First-principles data

PBE+D3(BJ) run on ordered W0.5Mo0.5SeTe (P3m1), -1.5% equibiaxial strain in (0001), other strain components zero finished: hole mass (harmonic mean over directions) = 1.153 m_e, energy relative to the unstrained cell = 6.557 meV/atom, mean in-plane stress, positive in tension = -3.156 GPa
optB88-vdW run on ordered SnS0.4Se0.2Te0.4 (I4mm), at the lattice parameters of Pb5S2SeTe2 finished: hole mass (harmonic mean over directions) = 0.402 m_e